Computed values

hexagonal ScAl3C3 [P6_3/mmc] was studied in hybrid DFT (HSE06), where its CBM effective mass equals 0.36 mₑ.
Within rMS-RPBEl, monoclinic Na2ScSbS4 [P2/m] (remark: doubtful) is found to have a CBM effective mass of 0.44 mₑ.
monoclinic HfCl4 [P2/c] (-1% biaxial strain in the (001) plane) was studied in DFT (LDA), where its CBM effective mass equals 2.42 mₑ.
LiNbO3-type MgTiO3 [R3c] (+0.75% uniaxial strain along [1-100]) was studied in r2SCAN+rVV10 (remark: doubtful: the k-points may have missed a band edge, or a crossing of bands), where its CBM effective mass equals 1.87 mₑ.
HfZrSiO6 [P3m1] (on the lattice of HfZrTiO6) was studied in DFT (r2SCAN), where its CBM effective mass equals 1.62 mₑ.
monoclinic Ta2O5 [C2/m] was studied in hybrid DFT (HSE06), where its CBM effective mass equals 0.72 mₑ.
Within r2SCAN+D3(BJ), orthorhombic BaCaMg4As4 [Cmme] is found to have a CBM effective mass of 0.28 mₑ.
Within hybrid DFT (HSE06), orthorhombic Pb3CdSe4 [Amm2] is found to have a CBM effective mass of 0.15 mₑ.